First-principles data

Task: estimate the mBEEF result for CaLaY2In8 (R3m).
Answer: density of states within about 0.4 eV of the Fermi level 0.545 states/eV per atom

Q: What does r²SCAN give for MnCo2Sn (Fm-3m, #225)?
A: The density of states within about 0.4 eV of the Fermi level is 0.551 states/eV per atom, the spin polarisation near the Fermi level is -1.83 % and the largest spin moment on one atom is 3.458 μB.
Experimentally, MnCo2Sn (Fm-3m) has an ordered moment of 3.6 μB (L2_1, for Mn).

Task: estimate the r²SCAN result for Cd substituting for Ti in δ′-Ti2N (I41/amd) (1 in 20).
Answer: density of states within about 0.4 eV of the Fermi level 0.506 states/eV per atom

Q: What does LDA give for Ti3Co2Pd2As4 (Pm, #6)?
A: The density of states within about 0.4 eV of the Fermi level is 0.686 states/eV per atom.

Q: What does HSE03 give for Sr2Ir4AlGe3 (P-4m2)?
A: The density of states within about 0.4 eV of the Fermi level is 0.363 states/eV per atom.

Q: What does BEEF-vdW give for Ti2PbN (R-3m)?
A: The density of states within about 0.4 eV of the Fermi level is 0.657 states/eV per atom.

Task: estimate the r²SCAN result for CdPd8Te6 (Pm, #6) (pair arrangement: intermediate).
Answer: density of states within about 0.4 eV of the Fermi level 0.470 states/eV per atom and interaction energy of the pair (negative for attraction) -0.028 eV

Task: estimate the HSE06 result for La3Pd3Ag3Al5Ga (Cm, #8) (dopants close together).
Answer: density of states within about 0.4 eV of the Fermi level 0.531 states/eV per atom